With LC-ωPBE-D3(BJ)/SMD//B3LYP-D4, we obtain for H₂SO₄-assisted hydrolysis of the Si–N bond in the silicon nitride cluster model Si(NHSiH₃)₃-NH₂ in aqueous solution (3 further explicit waters, etchant at 1 mol/L, its parts already together, associative path) (remark: this method missed its lab check; in ωB97M-V/SMD it lies below a neighboring minimum, so is no barrier from that side) a Gibbs energy of the third transition state relative to the separated reactants (H transfer, 25 °C) of -19.7 kJ/mol. With hybrid DFT (HSE06), we obtain for an N atom (bonded to 3 Si at 1.75 to 1.79 Å; 4.7 Å into the amorphous Si3N4 from the interface) in a stack of Si₃N₄-on-GaN heterostructure with (1-100) substrate orientation (remark: one small model of the interface) an intrinsic-atomic-orbital (IAO) charge of N (ground state) of -1.08 e. With DFT (r2SCAN), we obtain for baddeleyite-type (P21/c) ZrO₂ with Ge substituting 6.25% of the cations and uncompensated vacancies on 3.12% of the O sites (stress-free, one quasi-random Zr30Ge2O62 cell) (remark: not checked against measurements) an energy relative to the polar Pca21 phase of -30.8 meV per formula unit. With LC-ωPBE-D3(BJ)/SMD//B3LYP-D4, we obtain for the aqueous cleavage of the Hf-O bond of Hf(OH)3-OY(OH)2(H2O) (a cluster model of doped or mixed HfO2) by HF with H3O⁺ (3 further explicit waters, etchant at 1 mol/L, its parts already together, a path on which the metal first binds the new group) (remark: this method missed its lab check; includes the metal's uptake of water; the metal may hold too few waters; forms with a further bridge, which can be much lower, were left out) a Gibbs energy of the product complex relative to the separated reactants (25 °C) of -191.3 kJ/mol. With r2SCAN+rVV10, we obtain for GeH₄ adsorbed on amorphous Si₃N₄ with 4.3 NH₂ and 4.3 NH per nm² (coverage 0.86 per nm², intact) (remark: not checked against measurements; one small patch, and a learned potential made the glass; the surface is metastable, as it has a lower form) an adsorption energy (negative if bound) of -0.33 eV. Calculations on the elementary step CHC(O)CC(C)O* + O* → CC(O)CC(C)O* + OH* on Mo(321) with rev-vdW-DF2 yield a C-H distance in the transition state (breaking bond) of 1.51 Å, a H-O distance in the transition state (forming bond) of 1.19 Å, a magnitude of the transition state's imaginary frequency (rigid slab) of 1443 cm-1, a net Bader charge on the adsorbate in the transition state of -4.05 e and a zero-point correction to the forward barrier of -0.14 eV. With DFT (r2SCAN), we obtain for F on O's site next to a vacancy of Si in alpha-quartz SiO2 [P3221] (charge +1) (remark: such values missed their lab check; an unsure alignment) an initial-state O 1s binding-energy shift from the perfect crystal (one atom 2.3 Å from the defect's centre) of 3.94 eV, an initial-state O 1s binding-energy shift from the perfect crystal (one atom 2.7 Å from the defect's centre, the lower in value of 2 sorts there) of 1.67 eV, an initial-state O 1s binding-energy shift from the perfect crystal (one atom 2.7 Å from the defect's centre, the higher in value of 2 sorts there) of 2.03 eV, an initial-state O 1s binding-energy shift from the perfect crystal (one atom 2.8 Å from the defect's centre) of 1.17 eV, an initial-state O 1s binding-energy shift from the perfect crystal (one atom 3.0 Å from the defect's centre) of 1.29 eV and an initial-state O 1s binding-energy shift from the perfect crystal (one atom 3.1 Å from the defect's centre) of 1.29 eV. With rev-vdW-DF2, we obtain for the CH₂NH adsorbate on the Al/Ir-terminated IrAl(110) facet (remark: this method missed its lab check) an adsorption energy (negative if bound) of -1.67 eV and a formation energy (against CH4(g), NH3(g) and H2(g)) of 0.74 eV. With r2SCAN with spin–orbit coupling, we obtain for cubic Li₂AgPb intermetallic [F-43m] (r2SCAN structure) a product ρλ of resistivity and mean free path (constant mean free path) of 14.4 ×10⁻¹⁶ Ω m². Calculations on a single Pd adatom on Pd(100) with transition-state theory on r2SCAN+rVV10 with PBEsol's prefactor (remark: this method missed its lab check on barriers; the slab's magnetism may be an artefact; the prefactor is assumed, and may be tenfold off) yield a rate per path of exchange with a surface atom (25 °C) of 3.4e-05 s⁻¹, a rate per path of exchange with a surface atom (100 °C) of 0.086 s⁻¹, a rate per path of exchange with a surface atom (250 °C) of 650 s⁻¹ and a rate per path of exchange with a surface atom (400 °C) of 91000 s⁻¹. With PBEsol + Boltzmann transport with a constant mean free path, we obtain for orthorhombic scandium nickel silicide (ScNiSi₃) [Cmmm] (r2SCAN structure, axes c < a < b) (remark: not checked against measurements) a transverse orbital magnetoresistance Δρ/ρ (averaged over three axes, with field times mean free path at 100 T nm) of 2.4 %, a transverse orbital magnetoresistance Δρ/ρ (averaged over three axes, with field times mean free path at 1000 T nm) of 56 %, a longitudinal orbital magnetoresistance Δρ/ρ (averaged over three axes, with field times mean free path at 100 T nm) of 0.89 % and a longitudinal orbital magnetoresistance Δρ/ρ (averaged over three axes, with field times mean free path at 1000 T nm) of 17 %. With hybrid DFT (HSE06), we obtain for Si on Sc's site in ScAl7N8 [Cm] (an ordered alloy) a distance from the Si atom to its nearest neighbour, N (charge +1) of 1.77 Å and a displacement of the Si atom from the lattice site (charge +1) of 0.05 Å. With rev-vdW-DF2, we obtain for the reaction cyclo[C(CCH)CCHCHCH]* → cyclo[C(C)CCHCHCH]* + CH* on Ni/Si-terminated NiSi(111) (remark: this method missed its lab check; a much lower path may exist) an activation barrier from the adsorbed reactant of 2.06 eV. With DFT (r2SCAN), we obtain for an In atom (bonded to 5 O; 3.39 Å from the defect) at interstitial H (charge -1; as a hydroxyl; nearest metals Zn at 2.4 Å, Zn at 2.5 Å, Ga at 2.5 Å, Zn at 2.9 Å and Zn at 3.1 Å) in a-InGaZnO₄ (cooling rate 270 K/ps) (remark: not checked against measurements; a learned potential made the glass; metals trap two of the electrons, and in HSE06 such forms are almost never as stable as charge +1; without the cell's charged background, about 0.2 eV higher per unit of positive charge; with the core hole its sign may differ) an initial-state In 1s binding-energy shift (relative to its element's mean in the defect-free film) of 0.26 eV and an initial-state In 1s binding-energy shift (relative to the same atom without the defect) of 0.11 eV. With HSE06 + transition-state theory with r2SCAN prefactors, we obtain for an O vacancy holding two H in amorphous In-Ga-Zn oxide (In:Ga:Zn = 2:1:1) (mean over sites) (remark: a learned potential made the glass; not checked against measurements) a log10 of the lowest-barrier hop's rate per second (charge 0, H moves among the metals, at 100 °C) of 6.0, a log10 of the lowest-barrier hop's rate per second (charge 0, H moves among the metals, at 250 °C) of 8.0 and a log10 of the lowest-barrier hop's rate per second (charge 0, H moves among the metals, at 400 °C) of 9.2. Calculations on H₃PO₄-assisted hydrolysis of the Si–N bond in the silicon nitride cluster model Si(OH)₃-NH₂ in aqueous solution (3 further explicit waters, etchant at 1 mol/L, associative path) with PBE0-D3(BJ)/SMD//B3LYP-D4 (remark: this method missed its lab check) yield a Gibbs energy of the reactant complex relative to the separated reactants (25 °C) of -21.3 kJ/mol, a Gibbs energy of the first transition state relative to the separated reactants (Si-O forms, 25 °C) of 16.8 kJ/mol, a Gibbs energy of the first intermediate relative to the separated reactants (adduct, 25 °C) of -2.6 kJ/mol, a Gibbs energy of the second intermediate relative to the separated reactants (adduct, 25 °C) of -8.8 kJ/mol, a Gibbs energy of the third transition state relative to the separated reactants (Si-N breaks, 25 °C) of 2.4 kJ/mol and a Gibbs energy of the product complex relative to the separated reactants (25 °C) of -71.1 kJ/mol. Calculations on butyltrihydroxysilane adsorbed on bare W(110) surface (1.13 nm² cell) with r2SCAN+rVV10 (remark: the adsorbed molecule has a nearly broken bond) yield a shortest distance from the molecule's Si to the surface's W of 2.60 Å, a shortest distance from the molecule's O to the surface's W of 2.17 Å, an elongation of the molecule's most stretched Si-O bond on adsorption of 23 % and a net Bader charge of the adsorbed molecule of -0.86 e. Calculations on Cuᵢ in zinc-blende BP (charge +1, no free-carrier scattering, 1e20 defects/cm³, 300 K, relaxation-time approximation) with PBEsol (partly with r2SCAN force constants) + T-matrix and Boltzmann transport (remark: the same calculation in r2SCAN missed its lab check on dopants that give free carriers) yield a phonon frequency (below which 50% of the heat is carried) of 5.9 THz and a phonon mean free path (below which 50% of the heat is carried) of 120 nm. With optB88-vdW//rev-vdW-DF2, we obtain for the elementary step CH₂CNC* → CH₂C* + CN* on CoSi(100) with mixed Co/Si termination (remark: the same calculation in rev-vdW-DF2 missed its lab check) an activation barrier from the adsorbed reactant of 1.03 eV. With r2SCAN on HSE06 geometries, we obtain for Mnᵢ in diamond cubic Si [Fd-3m] (charge +1, spin 2, about C3v symmetry, nucleus: Si with 4 Si at 2.35 to 2.43 Å and 1 Mn at 2.78 Å, 2.78 Å from the atom with the most spin, mean of 3 alike) a net spin on the atom (in its Voronoi cell) of -0.007 electrons. With transition-state theory on optB88-vdW//r2SCAN+rVV10 (no better than guessing on published processes), we obtain for the initial uptake of bis(2,4-dimethylpentadienyl)ruthenium with no inhibitor on pristine Ru(0001) compared to a-SiO₂ with a surface OH density of 4.1 per nm² (precursor at 10 Pa) (remark: r2SCAN+rVV10 missed its lab check on sticking probabilities; first steps on ideal surfaces, not a film's selectivity; one patch of a glass that a learned potential made; the slab has a lower form; this approach missed its lab check on selectivity; uptake on Ru(0001) may be too high; uptake on SiO2 is rough) a log10 of the uptake rate on Ru(0001) over that on SiO2 (250 °C) of 4.6 and a log10 of the uptake rate on Ru(0001) over that on SiO2 (350 °C) of 4.3. With a mean-field microkinetic model on RPBE//rev-vdW-DF2 (worse than guessing on published processes), we obtain for Co thermal ALD on Co(0001) with Co(CO)₃(NO) as the precursor and HCOOH as the co-reactant (doses: 10 Pa for 2 s then 100 Pa for 10 s, with 5 s purges) (remark: this model missed its lab check; the model has no sink for the precursor's carbon, so any that stays limits growth; no sign that the precursor is stable) a highest temperature of the ALD window (scanned from 50 to 400 °C) of 375 °C. Calculations on the gas-phase reaction Zr(MeCp)2Me(OMe) + NH3 → Zr(MeCp)Me(NH2)(OMe) + MeCpH with CCSD(T)//PBE0-D3(BJ) (remark: not checked against measurements; the barrier from the reactants' complex may be much higher) yield an activation enthalpy at 298 K (one step, from separated reactants) of 147.2 kJ/mol. With DFT (r2SCAN), we obtain for off-center N on Ni's site in NiAl [Pm-3m] a relaxation volume (216-site supercell) of 1.8 Å³, a distance from the defect atom to the nearest Ni atom of 1.91 Å, a displacement of the N defect atom from the center of its site of 1.26 Å and a Bader charge of the N defect atom of -2.32 e. With RPBE//rev-vdW-DF2, we obtain for the reaction CHNH2* → NH2* + CH* on Mo/Si-terminated tetragonal MoSi2(110) an activation barrier from the adsorbed reactant of 0.50 eV. Calculations on Ti-doped antipolar orthorhombic Pbca Hf₀.₅Zr₀.₅O₂ with 6.25% of the cation sites occupied by Ti (clamped to the polar phase's (111) plane at +3% biaxial strain, in its own lowest orientation, one quasi-random Hf15Zr15Ti2O64 cell) with r2SCAN+rVV10 yield a mean Bader charge of Ti of 2.35 e, a mean Bader charge of Hf of 2.73 e, a mean Bader charge of Zr of 2.69 e and a mean Bader charge of O of -1.34 e. With DFT (r2SCAN), we obtain for Lu-doped wurtzite AlN with Lu on 50% of cation sites (stress-free, one quasi-random Al24Lu24N48 cell, lowest unconstrained path found for polarization reversal in 48 formula units) (remark: not checked against measurements) a switching barrier of 44.3 meV per formula unit. With r2SCAN+rVV10, we obtain for OH/GaAs(110), clean surface (coverage 0.74 per nm², intact) a shortest bond from adsorbate O to surface Ga of 1.80 Å and a largest change in O-H bond length on adsorption of -0.009 Å. With B3LYP-D4/C-PCM with no outer waters, we obtain for [NbO(C₄H₄O₆)(OH)₂]− in water (distorted octahedral, singlet, ligand bound by 1 alcohol OH and 2 carboxyl O, protonated at alcohol O and coordinated alcohol O; ligand, in any protonation state: L-tartrate) a shortest bond length from Nb to the ligand's carboxyl O of 2.129 Å, a longest bond length from Nb to the ligand's carboxyl O of 2.141 Å, a bond length from Nb to the ligand's alcohol OH of 2.433 Å, a bond length from Nb to oxo of 1.733 Å and a bond length from Nb to hydroxide of 1.945 Å. Calculations on the Si_Ga–V_Ga pair in wurtzite GaN (charge +1, spin 3/2, about C1 symmetry, nucleus: N with 3 Ga at 1.92 to 1.94 Å, 3.6 Å from the atom with the most spin, mean of 2 alike) with r2SCAN on HSE06 geometries (remark: a state with opposed spins is lower; the ground state is unsure) yield a quadrupole coupling eQVzz/h of ¹⁴N of 3.93 MHz and a net spin on the atom (in its Voronoi cell) of 0.823 electrons. Calculations on the reaction Ir(cod)(Cp)* + O* → Ir(cyclo[CCHCHCHCH])(cod)* + OH* on Ir(211) (cod: 1,5-cyclooctadiene) with optB88-vdW//rev-vdW-DF2 (remark: this method puts whole depositions too far uphill) yield a reaction energy (each species adsorbed separately) of -2.74 eV. Calculations on tricarbonyl(trimethylenemethane)ruthenium adsorbed on a full inhibitor layer of N,N-dimethylaniline (bound by PhNMe2 → C8H10N* + ½ H2; 1.9 per nm²), less one molecule per cell, on bare Ru(0001) (1.57 nm² cell) with transition-state theory on r2SCAN+rVV10 (remark: not checked against measurements; with estimated vibrations) yield a Arrhenius activation energy of molecular desorption (250 °C) of 1.06 eV, a log10 of the prefactor of molecular desorption in s⁻¹ (250 °C) of 18.2, a log10 of the rate constant of molecular desorption in s⁻¹ (150 °C) of 5.6, a log10 of the rate constant of molecular desorption in s⁻¹ (250 °C) of 8.0 and a log10 of the rate constant of molecular desorption in s⁻¹ (350 °C) of 9.6.